Formula & System & Theory & Remark & Result \\
\hline
thermal ALD of NiSi$_{2}$ on Si-terminated NiSi$_{2}$(111) using Ni(CO)$_{4}$ and then SiH$_{2}$I$_{2}$ & doses: 10 Pa for 2 s then 100 Pa for 10 s, with 5 s purges & a mean-field microkinetic model on rev-vdW-DF2 (worse than guessing on published processes) & this model missed its lab check; growth from the precursor alone may be false; the model has no sink for the precursor's carbon, so any that stays limits growth; saturation is unsure, as dense layers rebuild the surface; no growth of NiSi2, with solid C favoured; that may be false, as this functional puts deposition too far uphill; not yet steady & net areal density of Ni atoms added per cycle at 200 °C 0.030 atoms/nm²; net areal density of Si atoms added per cycle at 200 °C 0.00 atoms/nm² \\
NiSi deposition on NiSi(111) (Ni/Si termination) by thermal ALD cycles of NiCl$_{2}$(tmeda)–Si$_{2}$Cl$_{6}$–H$_{2}$ & doses: 10 Pa for 2 s then 100 Pa for 10 s then 100 Pa for 10 s, with 5 s purges, tmeda: tetramethylethylenediamine & a mean-field microkinetic model on r2SCAN+rVV10//rev-vdW-DF2 (worse than guessing on published processes) & this model missed its lab check; growth from the precursor alone may be false; the model has no sink for the precursor's carbon, so any that stays limits growth; some by-products' volatility is assumed; the precursor may be bound too weakly, as this method favours another spin; no growth of NiSi; that may be false, as this functional puts deposition too far uphill & net areal density of Ni atoms added per cycle at 100 °C 0.00 atoms/nm²; net areal density of Si atoms added per cycle at 100 °C 0.00 atoms/nm²; net areal density of Ni atoms added per cycle at 200 °C 0.095 atoms/nm²; net areal density of Si atoms added per cycle at 200 °C 0.045 atoms/nm² \\